| formula | space group | system | theory | remark | result |
|---|---|---|---|---|---|
| O3 Si1 Zn1 | Ibam | Fe_Si center, 1/8 substitution | r2SCAN | - | net magnetic moment of the simulation cell (spin only) 4 Bohr magnetons; largest single-site spin moment (m_max) 3.161 Bohr magnetons |
| scheelite HfGeO4 | - | As_O center, 1/16 substitution | r2SCAN+D3(BJ)-ATM | - | net magnetic moment of the simulation cell (spin only) 1 Bohr magnetons; largest single-site spin moment (m_max) 0.193 Bohr magnetons |
| CuMoO4-III | P-1 | Li substituting for Mo, 1 in 4 | r2SCAN | not the ground state | net magnetic moment of the simulation cell (spin only) 3 Bohr magnetons; largest single-site spin moment (m_max) 0.987 Bohr magnetons |
| Ge2 O8 Ta1 Y1 | I-4 | neutral V_Ge center (site 2 of 2), periodic cell with 24 atoms | mBEEF | - | net magnetic moment of the simulation cell (spin only) 4 Bohr magnetons; largest single-site spin moment (m_max) 0.712 Bohr magnetons |
| H3 I1 Li1 N1 | P21 | neutral V_H center (site 1 of 3), periodic cell with 24 atoms | rVV10 | - | net magnetic moment of the simulation cell (spin only) 1 Bohr magnetons |
| O6 Pd1 Sr2 Te1 | C2/m | Na_Sr center, 1/6 substitution | optB86b-vdW | doubtful | net magnetic moment of the simulation cell (spin only) 0.467 Bohr magnetons; largest single-site spin moment (m_max) 0.093 Bohr magnetons |
| wolframite-type ScTaO4 | P2/c | Ag substituting for Sc, 25% Ag | r2SCAN | - | net magnetic moment of the simulation cell (spin only) 2 Bohr magnetons; largest single-site spin moment (m_max) 0.810 Bohr magnetons |
| chalcopyrite CuAlTe2 | - | Mo_Al center, 1/8 substitution | MS0 | - | net magnetic moment of the simulation cell (spin only) 1 Bohr magnetons; largest single-site spin moment (m_max) 0.804 Bohr magnetons |
| Mn3 Ni2 O8 | C2/m | Sb_Ni center, 1/8 substitution | N12 | doubtful: the moment doesn't fit the electron count, so bands are partly filled on this k-mesh | net magnetic moment of the simulation cell (spin only) 21.66 Bohr magnetons; largest single-site spin moment (m_max) 2.565 Bohr magnetons |
| 2H beta-GaSe | - | Pd_Ga center, 1/16 substitution | MGGAC | doubtful: the moment doesn't fit the electron count, so bands are partly filled on this k-mesh | net magnetic moment of the simulation cell (spin only) 0.784 Bohr magnetons; largest single-site spin moment (m_max) 0.330 Bohr magnetons |
| Cl6 Rb1 Ru1 | R-3m | O_Cl center, 1/24 substitution | r2SCAN | - | net magnetic moment of the simulation cell (spin only) 3 Bohr magnetons; largest single-site spin moment (m_max) 1.887 Bohr magnetons |
| pyrite-type SnO2 | - | Mo_Sn center, with 25% molybdenum | r2SCAN | - | net magnetic moment of the simulation cell (spin only) 2 Bohr magnetons |
| Cu1 O1 Rb1 | I4/mmm | Cd_Cu center, 1/12 substitution | AM05 | - | net magnetic moment of the simulation cell (spin only) 0.913 Bohr magnetons; largest single-site spin moment (m_max) 0.132 Bohr magnetons |
| chalcopyrite AgInTe2 | - | Re_Ag center, 1/10 substitution | r2SCAN | doubtful: the moment doesn't fit the electron count, so bands are partly filled on this k-mesh | net magnetic moment of the simulation cell (spin only) 1.75 Bohr magnetons; largest single-site spin moment (m_max) 0.877 Bohr magnetons |
| CaPtF6 | R-3 | Sb substituting for Pt, 1 in 4 | PBEsol | - | net magnetic moment of the simulation cell (spin only) 1 Bohr magnetons; largest single-site spin moment (m_max) 0.225 Bohr magnetons |
| Al1 Bi1 O3 | P4mm | Ti_Al center, 1/8 substitution | LDA | doubtful: the moment doesn't fit the electron count, so bands are partly filled on this k-mesh | net magnetic moment of the simulation cell (spin only) 0.511 Bohr magnetons; largest single-site spin moment (m_max) 0.447 Bohr magnetons |
| Al2 Cl8 V1 | C2/c | neutral antisite vanadium on the Al sublattice, periodic cell with 44 atoms | r2SCAN | - | net magnetic moment of the simulation cell (spin only) 14 Bohr magnetons; largest single-site spin moment (m_max) 2.607 Bohr magnetons |
| Cd25 Fe2 S27 | R3m | well-separated dopants | r2SCAN | doubtful: the moment doesn't fit the electron count, so bands are partly filled on this k-mesh | net magnetic moment of the simulation cell (spin only) 8.746 Bohr magnetons; largest single-site spin moment (m_max) 3.652 Bohr magnetons |
| Ni1 O4 W1 | P2/c | Sb_W center, with 25% antimony | vdW-DF-C09 | not the ground state | net magnetic moment of the simulation cell (spin only) 7.022 Bohr magnetons; largest single-site spin moment (m_max) 1.513 Bohr magnetons |
| Ag2 Ge1 Pb1 S4 | Ama2 | Br_S center (site 3 of 3), with 12.5% bromine | LAK | - | net magnetic moment of the simulation cell (spin only) 1 Bohr magnetons; largest single-site spin moment (m_max) 0.284 Bohr magnetons |
| Br1 Li1 | P42/mnm | S_Br center, 1/16 substitution | PBEsol+SOC | - | net magnetic moment of the simulation cell (spin only) 0.997 Bohr magnetons; largest single-site spin moment (m_max) 0.483 Bohr magnetons; maximum absolute m_orb over all atomic sites 0.028 Bohr magnetons |
| Tl2MnSiSe4 | I-42m | neutral Si vacancy, 32-atom cell | LDA | not the ground state | net magnetic moment of the simulation cell (spin only) 16 Bohr magnetons; largest single-site spin moment (m_max) 4.465 Bohr magnetons |
| Al1 Cr1 La3 S7 | P63 | neutral S_i center, periodic cell with 24 atoms | r2SCAN+rVV10 | - | net magnetic moment of the simulation cell (spin only) 8 Bohr magnetons; largest single-site spin moment (m_max) 3.431 Bohr magnetons |
| MgAl2O4 | Cmcm | Ru substituting for Al, 1 in 12 | SCAN+rVV10 | - | net magnetic moment of the simulation cell (spin only) 0.999 Bohr magnetons; largest single-site spin moment (m_max) 0.804 Bohr magnetons |
| chalcopyrite CuInTe2 | - | Mo_In center, 1/8 substitution | r2SCAN+rVV10 | - | net magnetic moment of the simulation cell (spin only) 1 Bohr magnetons; largest single-site spin moment (m_max) 0.867 Bohr magnetons |
| SrMg2Ti2O7 | Imm2 | neutral O vacancy (next to 1 Mg and 2 Ti), 24-atom cell | r2SCAN+D3(BJ) | doubtful: the moment doesn't fit the electron count, so bands are partly filled on this k-mesh | net magnetic moment of the simulation cell (spin only) 1.875 Bohr magnetons; largest single-site spin moment (m_max) 0.310 Bohr magnetons |
| Ag1 Br3 Mn1 | C2/m | Hg_Ag center, with 25% mercury | PBEsol+U | - | net magnetic moment of the simulation cell (spin only) 19.06 Bohr magnetons; largest single-site spin moment (m_max) 4.597 Bohr magnetons |
| Ag1 O4 Sr1 V1 | P21/m | Mo_V center, 1/4 substitution | PBEsol | doubtful: the moment doesn't fit the electron count, so bands are partly filled on this k-mesh | net magnetic moment of the simulation cell (spin only) 0.838 Bohr magnetons; largest single-site spin moment (m_max) 0.190 Bohr magnetons |
| As1 Ga7 In1 P7 | Cm | neutral As_i center, periodic cell with 32 atoms | PBEsol | doubtful: the moment doesn't fit the electron count, so bands are partly filled on this k-mesh | net magnetic moment of the simulation cell (spin only) 0.634 Bohr magnetons; largest single-site spin moment (m_max) 0.071 Bohr magnetons |
| Sr3MoO6 | P21/c | P substituting for O (site 3 of 3), 1 in 24 | r2SCAN | - | net magnetic moment of the simulation cell (spin only) 1 Bohr magnetons; largest single-site spin moment (m_max) 0.531 Bohr magnetons |
| Rb2HgO2 | I4/mmm | N substituting for O, 1 in 18 | r2SCAN+rVV10 | - | net magnetic moment of the simulation cell (spin only) 1 Bohr magnetons; largest single-site spin moment (m_max) 0.749 Bohr magnetons |
| Ga4 Mg1 O8 Zn1 | C2/m | neutral Mg_Ga center (4-fold site), periodic cell with 28 atoms | r2SCAN+D3(BJ)-ATM | - | net magnetic moment of the simulation cell (spin only) 1 Bohr magnetons; largest single-site spin moment (m_max) 0.209 Bohr magnetons |